Simulation summary

| formula | space group | case | method | calculated band gap [eV] | measured |
|---|---|---|---|---|---|
| TlTeS | P1 | ε<sub>biax</sub> = +1.5% in the (001) plane | rev-vdW-DF2 | 0.6 | - |
| Mg3CdS4 | R-3m | on the lattice of Mg3ZnS4 | LDA | 1.7 | - |
| Cd<sub>4</sub>SnTe<sub>5</sub> | R3m | - | HSE06 | 1.3 | - |
| ordered CsSi<sub>0.5</sub>Ge<sub>0.5</sub>H<sub>3</sub> | Pm | keeping the Rb<sub>2</sub>SiGeH<sub>6</sub> lattice | HSE06 | 2.7 | - |
| manganese metasilicate | R-3 | +1.6% (0001) biaxial strain, out-of-plane dimension fixed | HISS | 6.4 | - |
| AgGaSnS<sub>4</sub> | I-4 | - | PBEsol | 1.3 | - |
| ordered Sr<sub>3</sub>As<sub>0.5</sub>P<sub>1.5</sub> | Cm | - | TASK | 1.5 | - |
| CsBi<sub>2</sub>F<sub>7</sub> | Cmmm | at 7.5 GPa | PBEsol | 3.7 | - |
| Al<sub>2</sub>HfO<sub>5</sub> | C2/c | - | HSE06 | 5.7 | - |
| NaBaSeF | P4/nmm | keeping the NaBaTeF lattice | optB88-vdW | 2.2 | - |
| Pb<sub>4</sub>SnSe<sub>2</sub>Te<sub>3</sub> | R3m | - | HSE06 | 0.7 | - |
| zinc sulfide | R-3m | - | rVV10 | 1.6 | ZnS (zinc blende, F-43m): band gap = 3.7 eV |